Simulation summary

Q: What does HISS give for YZr2Ga(0 0 1) surface in Cmcm (8.3 Å film) (remark: doubtful: it includes the strain energy of another functional's geometry)?
A: The surface energy σ is 1.45 J/m².

Q: What does r2SCAN give for CoAgAl2(1 1 0) surface in Fm-3m (4.2 Å film)?
A: The surface energy σ is 1.21 J/m².

Q: What does HSE06 give for Ti2CO(1 1 0) surface in I4_1/amd (9.0 Å film) (remark: doubtful: it includes the strain energy of another functional's geometry)?
A: The surface energy σ is 2.78 J/m².

Task: estimate the CHGNet 0.3.0 (machine-learned potential) result for the (110) surface of CeAl in Cmcm (8.6 Å film).
Answer: surface energy σ 0.71 J/m²